Calculated properties

Calculations on EuSO4 (Cmcm) with r2SCAN+rVV10 yield a volumetric mass density of 4.84 g cm⁻³, an energy relative to competing phases of 21 meV per atom and a crystal binding energy relative to isolated atoms of 5.21 eV atom⁻¹. Experiment gives EuSO4 (BaSO4 type, Pnma) a density of 5.38 g/cm³ (X-ray diffraction).
With r²SCAN, we obtain for K2CrO3 (Cmcm) a calculated Eg of 1.2 eV.
Calculations on AlCo₂O₆Tl (No. 12) with r2SCAN+rVV10 yield a bulk modulus B of 133 GPa.
Calculations on plumbous oxide (No. 215) with r2SCAN+rVV10 yield a volumetric mass density of 9.94 g cm⁻³, an energy relative to competing phases of 132 meV per atom and a crystal binding energy relative to isolated atoms of 4.11 eV atom⁻¹. Experiment gives PbO (phase not stated) a density of 9.5 g/cm³ (given as specific gravity). Experiment gives PbO (red, P4/nmm) a cohesive energy of 3.4214 eV per atom (0 K).